Task: estimate the DFT-r2SCAN result for geikielite (MgTiO3) (R-3) (-3% uniaxial strain along [0001]).
Answer: elastic strain energy 7.629 meV per atom and uniaxial stress (+ tensile, − compressive) -7.618 GPa